r2SCAN+rVV10 gives Cs4VS4 (P42/nmc) a magnetisation μ0M of 0.036 T.

DFT (r2SCAN) predicts that CaMgIn (I4/mmm) has a mean Ca Bader volume of 17.3 Å^3, a mean Mg Bader volume of 11.2 Å^3 and a mean In Bader volume of 56.4 Å^3.

r2SCAN+rVV10 gives Cs2KAu3As2 (R-3m) an electron effective mass mn* (density of states) of 0.76 m_0, a 300 K effective density of conduction-band states NC of 1.7e+19 cm⁻³, a splitting between the lowest and second-lowest conduction bands of 0.33 eV, a mh* of 0.97 m_0, a mh* (DOS) of 3.5 m_0 and a VB effective density of states at 300 K of 1.7e+20 cm⁻³.

DFT (r2SCAN) gives Sc6SbAs3S2 (C2/m) an abs. cross section per particle volume (small sphere in water, 400–700 nm) of 13 μm²/μm³ and an abs. cross section per particle volume (small sphere in water, 700–1350 nm) of 11 μm²/μm³.

r2SCAN shifted to the HSE06 gap with spin–orbit coupling gives Ba2Ca2BiPO (I4mm) a zero-frequency electronic refractive index of 3.01, an ion-clamped dielectric constant of 9.07, a 589 nm refractive index of 3.25, a zero-frequency electronic birefringence Δn(0) of 0.430, a birefringence at a wavelength of 589 nm of 0.018 and an absorption threshold for vertical transitions at α = 1 μm⁻¹ of 0.43 eV.

r2SCAN+rVV10 predicts that C14H12N6S2 (P-1) has an effective electron mass at 16° to the b* axis of 13 m_0 and a conduction-band effective mass 30° off the bc-plane normal of 15 m_0.

r2SCAN shifted to the HSE06 gap predicts that PuWO6 (R-3) has a zero-frequency electronic refractive index of 2.54, an ion-clamped dielectric constant of 6.43, a 589 nm refractive index of 2.82, a zero-frequency electronic birefringence Δn(0) of 0.149, a birefringence at a wavelength of 589 nm of 0.282 and an absorption threshold for vertical transitions at α = 1 μm⁻¹ of 2.24 eV.

r2SCAN with spin–orbit coupling gives BaMgSn (Pnma) a magnitude of the valence-band spin splitting of 0.00 meV, a linear-in-k valence-band spin-splitting parameter of 0.00 eV Å, a conduction-band spin splitting Δc of 0.00 meV and a conduction-band spin-splitting coefficient α of 0.00 eV Å.

DFT (r2SCAN) gives Sc2Ni4P3 (P-62m) a formation energy of -1.09 eV atom⁻¹.

r2SCAN+U gives CaMoO3 (P21/c) a conduction-band effective mass of 2.40 m_0.

DFT (r2SCAN) predicts that Mn3B4 (Immm) has an abs. cross section per particle volume (small sphere in water, 400–700 nm) of 16 μm²/μm³ and an abs. cross section per particle volume (small sphere in water, 700–1350 nm) of 5.5 μm²/μm³.

DFT (r2SCAN) gives Ti3V3Sb2 (Pmm2) a largest on-site spin moment (sphere-integrated) of 1.61 μ_B.